Computed values

Crystal, Symmetry, System, Theory, Remark, Result, expt.
Hf2MoSi2, P4/mbm, -, LDA, -, volume per atom 16.0 Å^3/atom, -
molybdenum borocarbide, Cmcm, "Si dopant on a C site (SiC), site fraction 1/8", SOGGA11, -, average DOS within approximately ±0.4 eV of the Fermi level 0.398 states/eV per atom, -
Cu₄Pt₃, I4/mmm, -, PET-OMat-S (machine-learned potential), -, elastic stiffness c44 97.07 GPa; ν_H 0.352; polycrystalline P-wave velocity 4.203 km/s; transverse acoustic velocity v_T in polycrystalline form 2.010 km/s; Debye temperature derived from elastic moduli 282.8 K, -
ZnV₄C₂S (112̄0) surface, P6̄m2, film 6.0 angstroms in thickness, N12, -, average DOS within approximately ±0.2 eV of the Fermi level 0.888 states/eV per atom, -
Ba7Tl12Zn2S14, P1, close pair, r2SCAN+rVV10, -, shortest Zn–Zn distance 2.494 Å, -
ZrSnK₂Se₄, P2/m, "neutral Se interstitial (Seᵢ), 32-atom supercell", HSE06, -, calculated largest E_g near the Fermi energy 0.518 eV; calculated energy separation between the highest filled and lowest empty states 0.518 eV; net spin magnetisation per cell 0.000 μB; maximum local spin moment 0.000 μB, -
GaLaSe₂, Pmn2₁, "neutral H in an interstitial position (Hᵢ), 32-atom cell, chemical potentials of the pure elements", rev-vdW-DF2, doubtful: it includes the strain energy of another functional's geometry, formation energy E_f 1.14 eV, -
Al₂Mg₆Sr, P4/mmm, "neutral B in an interstitial position (Bᵢ), 72-atom cell, chemical potentials of the pure elements", HSE06, doubtful: it includes the strain energy of another functional's geometry, formation energy E_f 1.13 eV, -
NbTi₂C, -, "(100)-oriented slab, roughly 10 angstroms thick, using the ordered phase's crystallographic axes, outermost titanium atoms replaced by hafnium", PBEsol, -, average DOS within approximately ±0.2 eV of the Fermi level 0.938 states/eV per atom, -
orthorhombic vanadium pentoxide (100) surface, Pmmn, film 7.1 angstroms in thickness, HSE06, -, EA 5.12 eV, V2O5 (Pmmn): electron affinity 6.46 eV
InAlCuAgTe₄, I4̄, -, HSEsol, -, volume per atom 29.6 Å^3/atom, -
Sn₁₅ZrPt₁₆, P6̄m2, -, rev-vdW-DF2, -, average DOS within approximately ±0.4 eV of the Fermi level 0.389 states/eV per atom, -
In₅YCa₄ (110) surface, P4/mmm, film 8.0 angstroms in thickness, HISS, -, calculated band gap E_g 0.00 eV, -
1T-vanadium diselenide, -, "Sc dopant on a vanadium site (Sc_V), site fraction 1/9", r2SCAN+D3(BJ), -, substitution energy E_sub -1.71 eV, -
CuSrBaGe, -, "(112̄0)-oriented slab, roughly 9 angstroms thick, using the ordered phase's crystallographic axes, outermost barium atoms replaced by lithium", r2SCAN, doubtful, net magnetic moment μ 0.08 Bohr magnetons per atom, -
Sn₂Zn₃RhLa₃, P6̄2m, -, PBEsol, -, average DOS within approximately ±0.4 eV of the Fermi level 0.432 states/eV per atom, -